Calculated properties

We ran r2SCAN+rVV10 on the Ag(001)/TeO<sub>2</sub>(100) (paratellurite type) interface (remark: this method failed a lab check: a work of adhesion's change between two substrates) and found that its W<sub>sep</sub> is 0.47 J/m2, its W<sub>ad</sub> (capped at 2γ_metal) is 0.47 J/m2 and its wetting angle θ is 130 °.

When the CuInS<sub>2</sub>(101)/CuAlSe<sub>2</sub>(101) heterojunction, coincidence cell 3 is calculated with r2SCAN+rVV10 with HSE06 band edges (remark: this method missed its lab check), the valence band offset E<sub>v</sub>(CuInS<sub>2</sub>) − E<sub>v</sub>(CuAlSe<sub>2</sub>) is 0.33 eV and the conduction band offset E<sub>c</sub>(CuInS<sub>2</sub>) − E<sub>c</sub>(CuAlSe<sub>2</sub>) is -0.79 eV.

We ran r2SCAN+rVV10 with HSE06 band edges on a Ru<sub>5</sub>Si<sub>3</sub>(010) contact on YOF(0001) (remark: this method failed a lab check: a barrier's change between two metals on one substrate) and found that its barrier height Φ<sub>Bn</sub> is 3.06 eV and its barrier height Φ<sub>Bp</sub> is 3.60 eV.

When Pd(001) on Ta-ended Ta2N(10−11) (ε-Fe2N structure) is calculated with r2SCAN+rVV10, the interfacial spacing d is 1.34 Å.

We ran r2SCAN+rVV10 on β-W(100) grown on Co<sub>2</sub>Si(100) and found that its W<sub>sep</sub> is 5.77 J/m2, its shortest distance across the interface is 2.35 Å and its Φ(W) − Φ(Co<sub>2</sub>Si) is 0.34 eV.

When the SrHfO<sub>3</sub>/La<sub>x</sub>Bi<sub>1−x</sub>InO<sub>3</sub> (x = 0.5) heterojunction, (001) orientation, at the in-plane lattice constant of La<sub>0.5</sub>Bi<sub>0.5</sub>InO<sub>3</sub> is calculated with a dielectric-dependent hybrid + SOC, the valence band offset E<sub>v</sub>(SrHfO<sub>3</sub>) − E<sub>v</sub>(La<sub>0.5</sub>Bi<sub>0.5</sub>InO<sub>3</sub>) is -0.969 eV, the calculated energy gap of SrHfO<sub>3</sub> is 6.425 eV and the calculated energy gap of La<sub>0.5</sub>Bi<sub>0.5</sub>InO<sub>3</sub> is 3.988 eV.

When GaS on WTeS is calculated with r2SCAN+rVV10 with HSE06 band edges (remark: this method failed a lab check: barrier for holes), the valence band offset E<sub>v</sub>(WTeS) − E<sub>v</sub>(GaS) is 0.795 eV.

We ran r2SCAN+rVV10 on CaF<sub>2</sub>(110) grown on Sn<sub>2</sub>S<sub>3</sub>(101) and found that its W<sub>sep</sub> is 0.18 J/m2, its shortest distance across the interface is 2.88 Å and its interface dipole is -0.48 eV.

We ran r2SCAN+rVV10 on PrB<sub>6</sub>(111) grown on InGaO<sub>3</sub>(0001) (remark: this method failed a lab check: work of separation) and found that its W<sub>sep</sub> is 1.27 J/m2.

When a-Tm<sub>0.8</sub>Al<sub>0.2</sub>O<sub>1.09</sub>N<sub>0.27</sub> on top of GaN is calculated with r2SCAN with hybrid band edges (remark: a learned potential made the glass; 4f levels left out), the valence band offset (VBO, barrier for holes) is -0.268 eV.

When a bcc W(110) contact on BaB<sub>2</sub>Se<sub>6</sub>(001) is calculated with r2SCAN+rVV10 with HSE06 band edges (remark: this method failed a lab check: a barrier's change between two metals on one substrate), the barrier height Φ<sub>Bn</sub> is 1.61 eV and the barrier height Φ<sub>Bp</sub> is 0.98 eV.

We ran r2SCAN with HSE06 band edges on a film of Hf<sub>5</sub>Si<sub>3</sub> on Si(111), with Y segregation (remark: this method failed its lab check) and found that its barrier height Φ<sub>Bn</sub> is 0.36 eV and its barrier height Φ<sub>Bp</sub> is 0.76 eV.